Simulation summary

Q: What does r2SCAN+rVV10 give for a (001)-oriented Ta5Mn2S10 surface (space group C2221, No. 20)?
A: The γ_surf is 0.9 J/m².

Task: estimate the r2SCAN+rVV10 result for CuCsSiS3 (space group P21, No. 4).
Answer: cell volume per atom 26 Å³ per atom

Q: What does DFT (r2SCAN) give for Ni3Si (space group Pm-3m)?
A: The crystallographic density D_x is 8.17 g cm⁻³, the ΔE vs. competing phases is -20 meV atom⁻¹, the E_coh is 5.08 eV per atom and the density of states at the Fermi level is 0.51 per eV per atom.
In experiments on Ni3Si (Pm-3m), the density is 7.91 g/cm³ (X-ray).

Q: What does r2SCAN+U give for Mo3P4O14 (space group P-1, No. 2)?
A: The maximum atomic magnetic moment μ_max is 2.55 μB, the magnetic polarization J is 0.00 T and the energy by which FM order is favored over the best competing order is -2 meV per magnetic atom.

Task: estimate the DFT (r2SCAN) result for Ta17C9N10 (space group C2/m, No. 12).
Answer: shear modulus G 198 GPa and Young modulus 490 GPa

Q: What does r2SCAN+rVV10 give for oxammite ((NH4)2C2O4·H2O)?
A: The crystallographic density D_x is 1.59 g cm⁻³, the ΔE vs. competing phases is 25 meV atom⁻¹ and the E_coh is 4.16 eV per atom.

Task: estimate the r2SCAN+rVV10 result for the (100) surface of Li3NbSe4 (space group Pna21).
Answer: γ_surf 0.3 J/m²

Task: estimate the r2SCAN+rVV10 result for kagome metal Bi5Ti3Cs.
Answer: cell volume per atom 30 Å³ per atom

Task: estimate the r2SCAN+rVV10 result for a (1-10)-oriented Hg10GeTcSe4S8 surface (space group P1, No. 1).
Answer: γ_surf 0.3 J/m²

Task: estimate the r2SCAN+rVV10 result for MgCuAgSiTe3Se (space group Pc, No. 7).
Answer: formation energy per atom -0.4 eV per atom

Q: What does DFT (r2SCAN) give for CrV3Ti2B2C4 (space group Amm2, No. 38)?
A: The cell volume per atom is 9 Å³ per atom.

Q: What does DFT (r2SCAN) give for Ge2O3 (space group R-3, No. 148)?
A: The shear modulus G is 27 GPa and the Young modulus is 66 GPa.

Q: What does r2SCAN+U+rVV10 give for a (20-1)-oriented V4Cu2O11 surface (space group C2/m, No. 12) (remark: perhaps lowered by a distortion)?
A: The γ_surf is 0.7 J/m².

Task: estimate the r2SCAN+rVV10 result for ordered Hg0.75Zn0.25Se (space group I-42m, No. 121).
Answer: magnetic moment per atom 0.0 Bohr magnetons per atom

Task: estimate the r2SCAN+U result for double perovskite YNMO.
Answer: cell volume per atom 11 Å³ per atom

Q: What does r2SCAN+rVV10 give for the (021) surface of Cs12Ag5BiCuV5Te24 (space group P1)?
A: The γ_surf is 0.2 J/m².

Task: estimate the DFT (r2SCAN) result for Rh2Te3O9 (space group Pnma, No. 62).
Answer: shear modulus G 45 GPa and Young modulus 115 GPa

Task: estimate the DFT (r2SCAN) result for Co2MnFeS4 (space group I-4).
Answer: compression modulus 66 GPa

Q: What does DFT (r2SCAN) give for VNbO5 (space group P212121, No. 19) (no spin)?
A: The computed E_g (direct) is 2.47 eV.

Task: estimate the r2SCAN+U result for a neutral vacant Fe site in FeMgO2 (space group P21/c, No. 14).
Answer: vacancy-induced change in total magnetic moment 6 μB

Q: What does band alignment in G0W0 (on r2SCAN's bands) give for the (10-1) surface of PbTiO4 (space group P21/c) (remark: about 1.2 eV more on a face of like energy)?
A: The ionization energy (G0W0) is 8.22 eV and the G0W0 electron affinity of the most stable surface is 6.00 eV.

Task: estimate the the study of doping limits (r2SCAN, against HSE06's band edges) result for Ta2Ba5O10 (space group C2, No. 5).
Answer: n-type doping limit below the CBM 0.36 eV

Task: estimate the DFT (r2SCAN) result for RbNaCaLu4O8 (space group P2/c).
Answer: cell volume per atom 16 Å³ per atom

Q: What does DFT (r2SCAN) give for cuprous selenide (space group P-1, No. 2)?
A: The crystallographic density D_x is 6.78 g cm⁻³, the ΔE vs. competing phases is 36 meV atom⁻¹ and the E_coh is 3.56 eV per atom.
Experimentally, Cu2Se (berzelianite, Fm-3m) has a density of 6.835 g/cm³ (X-ray). Experimentally, Cu2Se (phase not stated) has a cohesive energy of 3.34 eV per atom (heats of formation).

Task: estimate the r2SCAN+rVV10 result for YAg5Te4 (space group P-1).
Answer: crystallographic density D_x 7.18 g cm⁻³, ΔE vs. competing phases 20 meV atom⁻¹ and E_coh 3.46 eV per atom

Task: estimate the r2SCAN+U+rVV10 result for ReMnSbO7 (space group P-3, No. 147).
Answer: compression modulus 56 GPa

Task: estimate the DFT (r2SCAN) result for magnesium bismuthate (space group I4/m, No. 87).
Answer: magnetic moment per atom 0.0 Bohr magnetons per atom

Q: What does r2SCAN+rVV10 give for ScSrC3 (space group C2/m, No. 12)?
A: The magnetic moment per atom is 0.0 Bohr magnetons per atom.

Q: What does DFT (r2SCAN) give for a (103)-oriented ThCr2Si2-type Pd2BaAs2 surface?
A: The workfunction is 3.4 eV.

Q: What does DFT (r2SCAN) give for CsC6O3NH4 (space group P21/c, No. 14)?
A: The compression modulus is 13 GPa.

Task: estimate the DFT (r2SCAN) result for InTaZr2C2 (space group P63/mmc, No. 194).
Answer: magnetic moment per atom 0.0 Bohr magnetons per atom

Task: estimate the DFT (r2SCAN) result for SnCo2Sc2 (space group P4/mbm, No. 127).
Answer: compression modulus 97 GPa